Simulation summary

Gd2S3-type O3Sc2, (100) slab, d_slab = 5.6 Å | HISS | EA 2.35 eV
Al4AsGaP4 (space group No. 8), (010) slab, d_slab = 3.9 Å | TASK | EA 3.13 eV
NaO4I (space group C2/c), (001) surface, 11.7 Å film | DFT (r2SCAN) | EA 5.86 eV
Cs2I6Th (space group No. 164), (0001) slab, d_slab = 6.8 Å | DFT (r2SCAN) | EA 2.62 eV